Computed values

| compound | space group | method | shortest Zn–X distance (X in the first shell) [angstrom] | maximum first-shell Zn–neighbour separation r_max [angstrom] |
|---|---|---|---|---|
| monoclinic zinc metasilicate | No. 12 | PBE | 1.918 | 2.034 |